Relaxed structures from a DFT study of Fe on Al's site at the threading mixed (a+c) dislocation in AlN (P63mc)

They can include metastable forms and reference structures, such as a clean host or a free molecule. Learned potentials proposed many of the starting structures, and made any amorphous part.

The defect in the dipole's cell (Al335FeN336, charge +1, net moment 4 μB), relaxed in r2SCAN:
672
Lattice="18.421 -18.8895 1.8583 18.7425 18.8895 -2.6399 0 0 9.9566" pbc="T T T"
N 13.54 11.796 -1.685
N 16.703 11.747 -1.456
N 22.891 11.658 -1.549
Al 27.483 7.24 -1.417
N 19.829 11.698 -1.422
Al 25.934 9.858 -1.276
N 21.559 14.377 -1.279
N 15.337 14.51 -1.331
N 18.483 14.417 -1.237
Al 26.064 4.583 -1.052
Al 24.431 7.211 -1.086
Al 13.496 9.932 -1.139
Al 15.112 7.2 -0.995
Al 22.873 9.874 -1.003
Al 24.46 12.523 -1.024
N 20.391 17.098 -0.966
Al 18.26 7.212 -0.883
Al 21.366 7.202 -0.913
Al 16.656 9.917 -0.933
Al 19.787 9.893 -0.89
Al 15.142 12.651 -0.907
N 17.312 17.158 -0.941
Al 27.894 2.036 -0.773
Al 16.836 4.513 -0.798
Al 19.958 4.517 -0.771
Al 23.035 4.521 -0.847
Al 18.306 12.596 -0.783
Al 21.407 12.57 -0.821
Al 31.41 1.249 -0.656
Al 24.846 1.854 -0.68
Al 34.497 0.994 -0.631
Al 18.683 1.818 -0.581
Al 21.769 1.819 -0.606
Al 17.015 15.34 -0.567
Al 20.085 15.285 -0.566
Al 29.571 -0.475 -0.511
Al 23.581 -0.876 -0.39
Al 26.641 -0.788 -0.396
N 31.87 4.678 -0.314
Al 18.919 18.017 -0.258
Al 9.442 0.451 -0.071
Al 33.413 3.71 -0.092
Al 28.533 -3.406 -0.007
N 7.098 4.415 -0.012
Al 6.553 0.777 0.057
Al 3.497 0.868 0.068
Al 27.17 -6.247 0.174
Al 13.179 -3.684 0.23
N 28.971 4.654 0.316
N 8.838 7.103 0.305
Al 5.432 3.537 0.391
Al 30.329 -6.188 0.535
N 10.376 4.271 0.481
N 27.432 7.256 0.463
N 10.409 9.922 0.463
N 8.716 -4.667 0.626
Al 8.622 3.431 0.604
N 25.893 9.885 0.608
Al 11.766 -6.373 0.702
Al 30.543 3.906 0.716
Al 7.196 6.206 0.703
N 11.967 7.12 0.658
N 7.169 -7.275 0.785
N 26.05 4.561 0.829
N 24.41 7.213 0.8
N 13.52 9.953 0.777
N 32.673 -1.534 0.949
Al 29.011 6.413 0.877
N 15.126 7.195 0.918
N 22.847 9.89 0.888
N 24.408 12.562 0.863
Al 10.254 -9.019 0.969
Al 10.271 -3.877 0.992
N 13.68 4.412 0.965
N 23.045 4.507 1.046
Al 10.363 6.121 1.045
N 18.268 7.209 1.02
N 21.364 7.201 0.983
Al 27.468 9.013 1.033
N 16.663 9.926 0.974
N 19.777 9.906 1.01
N 15.157 12.677 1.001
N 27.949 1.959 1.111
N 16.856 4.495 1.11
N 19.976 4.505 1.129
N 18.285 12.622 1.12
N 21.369 12.598 1.075
Al 8.742 -6.415 1.196
N 5.819 -4.575 1.163
N 31.447 1.378 1.241
N 24.881 1.821 1.22
Al 11.937 8.969 1.203
Al 32.493 -3.301 1.285
N 34.514 1.05 1.277
N 12.504 1.61 1.329
N 15.61 1.761 1.313
N 18.707 1.799 1.322
N 21.797 1.8 1.295
Al 25.978 6.35 1.302
N 20.019 15.32 1.334
N 16.923 15.357 1.333
N 29.568 -0.515 1.355
Al 27.616 3.749 1.382
Al 13.557 6.255 1.422
Al 24.406 8.987 1.366
Al 13.522 11.779 1.377
N 7.793 -1.969 1.497
N 20.529 -0.909 1.528
N 23.613 -0.902 1.51
N 26.678 -0.839 1.497
Al 12.164 3.436 1.542
Al 22.927 6.306 1.54
Al 15.078 9.019 1.469
Al 22.909 11.653 1.54
N 4.725 -1.836 1.607
N 11.322 -1.332 1.631
N 14.356 -0.997 1.633
N 17.443 -0.92 1.566
Al 34.304 -0.761 1.645
Al 24.614 3.633 1.636
Al 16.716 6.312 1.6
Al 19.84 6.309 1.634
Al 18.223 9.009 1.588
Al 21.332 8.989 1.554
Al 16.699 11.718 1.612
N 18.859 18.052 1.639
N 22.324 -14.387 1.714
N 19.207 -14.338 1.729
Al 7.382 -3.75 1.724
N 22.349 -3.618 1.729
Al 15.324 3.58 1.718
Al 21.55 3.61 1.749
Al 19.831 11.684 1.657
N 19.247 -3.615 1.751
N 25.487 -3.59 1.789
Al 31.321 -0.482 1.78
N 9.415 0.483 1.792
Al 18.453 3.611 1.775
N 33.387 3.789 1.778
Al 15.309 14.437 1.766
Al 18.459 14.387 1.847
Al 21.546 14.355 1.807
N 16.151 -14.271 1.885
N 20.933 -11.686 1.872
N 24.081 -11.735 1.931
N 22.551 -9.019 1.933
N 20.941 -6.317 1.872
N 24.068 -6.32 1.909
N 16.176 -3.636 1.86
N 28.716 -3.484 1.924
N 6.561 0.818 1.946
Al 23.379 0.918 1.932
Al 26.486 1.001 1.873
Al 29.601 1.435 1.925
Al 18.843 -17.976 1.956
N 17.835 -11.645 1.97
N 19.431 -8.992 1.956
N 17.844 -6.309 1.957
Al 4.396 -3.645 1.982
Al 14.131 0.831 2.009
N 3.514 0.896 1.966
Al 17.201 0.896 1.989
Al 20.286 0.905 1.971
Al 33.049 2.012 2.044
N 16.342 -8.98 2.126
N 25.697 -9.025 2.055
N 27.221 -6.26 2.083
N 13.153 -3.76 2.097
Al 17.299 17.124 2.137
Al 20.37 17.073 2.112
Al 20.733 -15.295 2.217
N 14.767 -11.608 2.24
N 14.778 -6.342 2.18
Al 19.021 -1.803 2.205
Al 22.105 -1.8 2.178
Al 25.199 -1.759 2.186
Al 28.313 -1.615 2.165
Al 11.175 0.52 2.177
Al 17.665 -15.253 2.298
Al 15.95 -1.826 2.28
Al 9.489 -1.492 2.333
Al 6.346 -1.019 2.28
Al 3.248 -0.924 2.341
N 5.455 3.573 2.298
Al 22.474 -12.616 2.425
N 13.266 -8.973 2.442
Al 17.742 -4.507 2.449
Al 20.815 -4.507 2.372
Al 23.935 -4.497 2.392
Al 12.902 -1.97 2.392
Al 19.374 -12.578 2.451
Al 20.983 -9.902 2.51
Al 19.405 -7.199 2.521
Al 22.506 -7.211 2.49
N 30.411 -6.114 2.46
Al 27.123 -4.417 2.516
N 8.639 3.438 2.495
N 30.408 3.697 2.483
Al 16.318 -12.533 2.638
Al 17.9 -9.877 2.615
Al 24.104 -9.93 2.554
Al 25.644 -7.195 2.594
N 11.714 -6.342 2.581
Al 14.719 -4.552 2.649
N 7.225 6.226 2.612
N 11.724 -11.596 2.659
Al 16.344 -7.202 2.688
Al 8.195 1.592 2.652
Al 5.114 1.743 2.66
Al 2.035 1.805 2.666
Al 27.243 -9.949 2.752
N 10.203 -8.995 2.85
N 10.143 -3.659 2.763
Al 31.955 4.607 2.801
N 28.956 6.365 2.757
Al 14.839 -9.853 2.873
Al 28.792 -7.12 2.859
N 27.421 8.984 2.917
Al 13.295 -12.477 3.029
Al 13.296 -7.207 3.004
N 10.419 6.126 2.967
N 8.686 -6.361 3.075
Al 11.703 -4.553 3.097
Al 30.466 -4.301 3.087
N 32.22 -3.421 3.075
Al 7.101 4.374 3.05
N 11.973 8.962 3.12
N 27.522 3.668 3.249
N 25.927 6.313 3.188
Al 11.787 -9.851 3.258
N 13.584 6.244 3.332
N 24.368 8.969 3.255
N 13.536 11.797 3.299
Al 10.261 -7.246 3.443
N 12.143 3.449 3.434
Al 29.082 4.625 3.432
N 22.887 6.281 3.435
Al 8.806 7.084 3.365
N 15.092 9.023 3.38
N 21.311 8.984 3.45
N 22.889 11.659 3.429
N 34.239 -0.758 3.532
N 24.553 3.59 3.527
N 16.71 6.301 3.505
N 19.815 6.295 3.534
N 18.218 9.013 3.491
Al 10.376 9.903 3.521
N 16.702 11.745 3.521
N 7.28 -3.664 3.591
N 31.307 -0.534 3.649
N 15.302 3.561 3.624
N 21.504 3.578 3.648
Al 10.418 4.292 3.565
Al 27.482 7.241 3.561
N 19.827 11.7 3.556
Al 8.835 -4.625 3.745
N 18.419 3.587 3.678
Al 11.947 7.12 3.718
Al 25.934 9.858 3.702
N 18.462 14.42 3.749
N 21.552 14.378 3.701
N 15.294 14.5 3.667
N 23.332 0.878 3.833
N 26.44 0.948 3.775
N 29.548 1.327 3.813
Al 13.495 9.935 3.838
N 18.859 -17.946 3.857
Al 7.217 -7.256 3.883
N 4.322 -3.599 3.873
N 14.104 0.798 3.904
N 17.166 0.863 3.888
N 20.244 0.871 3.872
N 33.03 2.05 3.924
Al 26.065 4.582 3.927
Al 24.431 7.211 3.892
Al 32.656 -1.628 4.036
Al 13.656 4.45 4.026
Al 15.111 7.2 3.983
Al 16.655 9.916 4.045
Al 22.873 9.874 3.975
Al 24.459 12.523 3.955
N 20.385 17.098 4.013
N 17.3 17.151 4.036
N 20.749 -15.268 4.12
N 18.981 -1.837 4.104
N 22.069 -1.834 4.078
N 25.167 -1.801 4.086
N 28.267 -1.705 4.064
N 11.155 0.552 4.052
Al 23.035 4.52 4.131
Al 18.26 7.212 4.095
Al 21.366 7.202 4.065
Al 19.786 9.894 4.089
Al 15.139 12.646 4.074
N 17.669 -15.22 4.194
N 15.909 -1.865 4.176
N 9.43 -1.384 4.236
N 6.284 -0.964 4.183
N 3.186 -0.878 4.241
Al 27.896 2.032 4.209
Al 16.836 4.513 4.18
Al 19.959 4.517 4.207
Al 18.301 12.598 4.196
Al 21.405 12.57 4.158
N 19.373 -12.558 4.347
N 22.487 -12.593 4.328
Al 5.833 -4.597 4.262
N 17.7 -4.535 4.343
N 20.787 -4.53 4.272
N 23.919 -4.52 4.297
N 12.882 -2.024 4.271
Al 31.413 1.245 4.332
Al 24.849 1.851 4.298
N 20.978 -9.893 4.409
N 19.381 -7.208 4.417
N 22.499 -7.218 4.394
N 27.119 -4.444 4.433
Al 34.5 0.996 4.355
Al 12.505 1.673 4.399
Al 15.593 1.79 4.388
Al 18.683 1.817 4.397
Al 21.771 1.818 4.372
Al 16.959 15.335 4.405
Al 20.071 15.285 4.412
N 16.3 -12.51 4.525
N 17.879 -9.871 4.507
N 24.117 -9.923 4.462
N 25.659 -7.205 4.506
N 14.658 -4.588 4.533
Al 29.577 -0.49 4.46
N 8.143 1.657 4.542
Al 17.384 -17.026 4.585
N 16.302 -7.216 4.576
Al 7.742 -2.044 4.596
Al 17.425 -0.896 4.643
Al 20.506 -0.891 4.605
Al 23.587 -0.878 4.589
Al 26.659 -0.804 4.574
N 1.986 1.845 4.565
N 5.07 1.79 4.559
N 27.274 -9.955 4.667
Al 4.697 -1.868 4.685
Al 11.293 -1.213 4.727
Al 14.342 -0.955 4.708
N 31.87 4.681 4.664
Al 18.906 18.012 4.719
Al 19.248 -14.367 4.812
Al 22.347 -14.415 4.788
N 14.799 -9.862 4.759
N 28.833 -7.135 4.777
Al 19.231 -3.598 4.829
Al 22.322 -3.6 4.801
Al 25.447 -3.563 4.849
N 13.247 -12.504 4.908
N 13.238 -7.235 4.888
Al 20.931 -6.304 4.949
Al 16.174 -3.609 4.945
Al 9.442 0.45 4.907
Al 33.413 3.712 4.886
Al 16.213 -14.303 4.979
Al 20.948 -11.697 4.95
Al 24.075 -11.748 5
Al 19.441 -8.988 5.037
Al 22.543 -9.017 5.007
Al 17.848 -6.296 5.041
Al 24.044 -6.306 4.982
N 11.619 -4.633 4.965
N 30.375 -4.287 4.983
Al 6.554 0.777 5.035
Al 3.498 0.868 5.046
N 7.097 4.413 4.965
Al 17.871 -11.656 5.057
N 11.739 -9.876 5.139
Al 25.672 -9.028 5.122
Al 28.62 -3.447 5.077
Al 16.369 -8.977 5.215
Al 27.184 -6.246 5.151
Al 13.179 -3.684 5.208
Al 14.821 -11.628 5.334
N 10.203 -7.278 5.323
Al 14.799 -6.321 5.274
N 28.966 4.658 5.294
N 8.835 7.097 5.282
Al 5.432 3.537 5.369
N 27.431 7.257 5.441
N 10.4 9.907 5.436
Al 13.31 -8.983 5.536
Al 30.341 -6.14 5.526
N 10.376 4.27 5.459
N 8.715 -4.667 5.605
Al 8.622 3.43 5.582
N 11.966 7.117 5.636
N 25.892 9.885 5.587
Al 11.766 -6.372 5.68
Al 30.539 3.916 5.693
Al 7.194 6.204 5.68
Al 11.784 -11.621 5.757
N 7.168 -7.274 5.763
N 26.049 4.562 5.807
N 24.41 7.213 5.779
N 13.521 9.943 5.756
N 24.407 12.563 5.842
Al 10.253 -9.018 5.947
N 32.63 -1.61 5.937
N 13.68 4.411 5.944
Al 29.009 6.416 5.856
N 15.127 7.193 5.896
N 22.846 9.89 5.867
Al 10.27 -3.876 5.97
N 23.044 4.508 6.024
Al 10.362 6.119 6.023
N 18.268 7.209 5.999
N 21.363 7.202 5.961
Al 27.467 9.014 6.012
N 16.662 9.926 5.953
N 19.776 9.906 5.988
N 15.152 12.673 5.983
N 5.816 -4.575 6.142
Al 32.202 -3.429 6.098
N 27.947 1.959 6.091
N 16.856 4.495 6.088
N 19.975 4.505 6.107
N 18.283 12.621 6.099
N 21.369 12.598 6.054
Al 8.742 -6.415 6.175
N 31.445 1.352 6.226
N 24.875 1.825 6.197
Al 11.935 8.965 6.181
N 29.549 -0.531 6.33
N 34.504 1.028 6.257
N 12.504 1.61 6.307
N 15.61 1.761 6.291
N 18.706 1.8 6.3
N 21.795 1.801 6.272
Al 25.977 6.351 6.28
Al 24.406 8.987 6.345
N 20.014 15.32 6.311
N 16.907 15.357 6.307
Al 27.615 3.75 6.361
Al 13.557 6.254 6.4
Al 15.079 9.015 6.447
Al 13.528 11.764 6.36
N 17.333 -16.992 6.482
N 7.792 -1.969 6.475
N 17.442 -0.92 6.544
N 20.526 -0.909 6.506
N 23.605 -0.9 6.488
N 26.66 -0.829 6.467
Al 12.164 3.436 6.521
Al 22.926 6.306 6.519
Al 21.332 8.989 6.532
Al 22.909 11.653 6.518
N 4.723 -1.836 6.585
N 11.322 -1.332 6.609
N 14.355 -0.997 6.611
Al 34.267 -0.799 6.612
Al 24.612 3.635 6.614
Al 16.716 6.311 6.578
Al 19.839 6.31 6.613
Al 18.223 9.01 6.566
Al 16.697 11.72 6.591
Al 19.83 11.685 6.635
N 18.854 18.051 6.617
N 22.324 -14.388 6.692
N 19.208 -14.337 6.708
Al 7.381 -3.75 6.703
N 19.244 -3.615 6.728
N 22.339 -3.618 6.705
Al 15.324 3.579 6.696
Al 21.549 3.61 6.727
Al 15.278 14.449 6.706
N 16.175 -3.636 6.838
N 25.458 -3.593 6.756
Al 31.305 -0.515 6.756
N 9.415 0.483 6.77
Al 26.478 1.006 6.846
Al 18.453 3.611 6.753
N 33.387 3.781 6.755
Al 18.45 14.389 6.815
Al 21.544 14.355 6.783
Al 18.845 -17.975 6.936
N 16.152 -14.269 6.864
N 20.933 -11.686 6.85
N 24.08 -11.736 6.909
N 17.835 -11.644 6.948
N 19.43 -8.992 6.934
N 22.549 -9.02 6.91
N 17.843 -6.309 6.935
N 20.939 -6.317 6.85
N 24.062 -6.321 6.888
N 6.561 0.817 6.925
N 3.513 0.896 6.944
Al 20.285 0.905 6.949
Al 23.376 0.919 6.91
Al 29.597 1.42 6.896
N 25.693 -9.029 7.033
Al 4.392 -3.644 6.96
N 28.583 -3.449 6.959
Al 14.131 0.831 6.987
Al 17.2 0.896 6.967
Al 33.045 2 7.018
N 16.342 -8.98 7.104
N 27.21 -6.265 7.063
N 13.153 -3.76 7.075
Al 17.29 17.123 7.107
Al 20.366 17.073 7.088
Al 20.733 -15.295 7.196
N 14.767 -11.607 7.218
N 14.778 -6.342 7.158
Al 19.019 -1.803 7.183
Al 22.1 -1.8 7.155
Al 25.187 -1.76 7.158
Al 28.268 -1.603 7.16
Al 11.175 0.52 7.155
Al 17.665 -15.252 7.278
Al 15.949 -1.826 7.258
Al 9.489 -1.492 7.311
Al 6.344 -1.019 7.258
Al 3.243 -0.924 7.319
N 5.454 3.572 7.276
Al 19.374 -12.578 7.429
Al 22.473 -12.617 7.404
N 13.266 -8.973 7.42
Al 17.74 -4.507 7.427
Al 20.81 -4.507 7.35
Al 23.918 -4.498 7.367
Al 12.902 -1.97 7.37
Al 20.982 -9.902 7.488
Al 24.101 -9.933 7.533
Al 19.404 -7.199 7.499
Al 22.502 -7.213 7.468
N 30.392 -6.183 7.464
Al 27.062 -4.419 7.499
N 8.638 3.437 7.473
N 30.41 3.698 7.458
Al 16.318 -12.532 7.617
N 11.724 -11.595 7.637
Al 17.9 -9.877 7.594
Al 25.634 -7.201 7.571
N 11.714 -6.342 7.559
Al 14.719 -4.552 7.627
Al 8.195 1.592 7.63
Al 5.113 1.742 7.638
Al 2.032 1.803 7.644
N 7.223 6.224 7.59
Al 27.237 -9.958 7.728
Al 16.344 -7.202 7.666
N 10.143 -3.659 7.741
N 28.956 6.364 7.736
N 10.203 -8.995 7.828
Al 28.764 -7.15 7.843
Al 31.958 4.603 7.778
Al 14.839 -9.852 7.852
N 10.418 6.125 7.946
N 27.422 8.984 7.895
Al 13.296 -12.475 8.008
Al 13.295 -7.207 7.982
Fe 30.362 -4.289 7.994
N 32.148 -3.438 8.025
Al 7.101 4.373 8.029
N 8.686 -6.361 8.053
Al 11.703 -4.553 8.075
N 11.971 8.961 8.098
Al 11.787 -9.85 8.236
N 27.522 3.671 8.227
N 25.927 6.314 8.166
N 24.368 8.969 8.233
N 13.584 6.244 8.311
Al 8.805 7.082 8.344
Al 10.261 -7.246 8.422
N 12.143 3.449 8.412
Al 29.085 4.623 8.411
N 22.887 6.281 8.413
N 15.092 9.022 8.358
N 21.311 8.983 8.428
N 34.228 -0.765 8.503
N 24.552 3.592 8.505
Al 10.419 4.292 8.543
N 16.71 6.301 8.484
N 19.815 6.295 8.513
N 18.218 9.014 8.469
Al 10.368 9.893 8.504
N 7.279 -3.664 8.569
N 31.292 -0.537 8.629
N 15.302 3.561 8.603
N 21.504 3.579 8.626
Al 8.834 -4.624 8.723
N 18.419 3.587 8.657
Al 11.947 7.119 8.696
N 18.855 -17.949 8.836
N 23.33 0.88 8.812
N 26.434 0.955 8.751
N 29.545 1.332 8.786
Al 7.217 -7.255 8.861
N 4.321 -3.599 8.851
N 14.104 0.798 8.882
N 17.165 0.863 8.866
N 20.243 0.872 8.85
N 33.03 2.049 8.899
Al 32.64 -1.632 8.997
N 11.155 0.552 9.03
Al 13.656 4.45 9.005
N 20.748 -15.269 9.098
N 18.979 -1.837 9.082
N 22.065 -1.833 9.057
N 25.16 -1.798 9.062
N 28.243 -1.665 9.059
N 17.667 -15.226 9.173
Al 5.832 -4.597 9.24
N 12.882 -2.024 9.249
N 15.909 -1.865 9.154
N 9.429 -1.384 9.214
N 6.283 -0.964 9.161
N 3.184 -0.879 9.219
N 19.372 -12.56 9.326
N 22.486 -12.594 9.306
N 17.698 -4.535 9.321
N 20.782 -4.53 9.251
N 23.904 -4.52 9.276
N 20.977 -9.895 9.388
N 24.115 -9.925 9.44
N 19.38 -7.209 9.395
N 22.496 -7.22 9.372
N 27.057 -4.447 9.413
Al 12.505 1.673 9.378
Al 15.593 1.79 9.366
N 16.3 -12.512 9.503
N 17.878 -9.872 9.486
N 25.651 -7.21 9.484
N 14.658 -4.588 9.511
N 8.142 1.657 9.521
N 1.985 1.844 9.543
N 5.07 1.79 9.537
Al 17.376 -17.035 9.561
N 27.269 -9.961 9.646
N 16.301 -7.217 9.555
Al 7.741 -2.044 9.575
Al 17.424 -0.896 9.622
Al 20.503 -0.89 9.584
N 14.799 -9.862 9.738
Al 4.696 -1.868 9.663
Al 11.293 -1.213 9.705
Al 14.341 -0.955 9.687
Al 19.246 -14.37 9.79
Al 22.346 -14.416 9.766
N 28.811 -7.157 9.758
N 30.23 -4.354 9.803
Al 19.228 -3.597 9.808
Al 22.314 -3.599 9.781
Al 25.419 -3.559 9.837
N 13.248 -12.506 9.886
Al 20.947 -11.698 9.929
N 13.238 -7.236 9.866
Al 20.929 -6.305 9.928
N 11.619 -4.634 9.943
Al 16.173 -3.609 9.924
Al 16.212 -14.308 9.956
Al 17.87 -11.657 10.035
Al 24.074 -11.749 9.979
Al 19.44 -8.989 10.016
Al 22.542 -9.018 9.985
Al 17.847 -6.296 10.019
Al 24.04 -6.307 9.96
N 11.74 -9.877 10.117
Al 25.67 -9.03 10.101
Al 16.369 -8.978 10.193
Al 14.822 -11.629 10.313
N 10.203 -7.278 10.301
Al 14.799 -6.321 10.252
Al 13.31 -8.984 10.515
Al 11.785 -11.622 10.736
N 17.331 -16.995 11.458
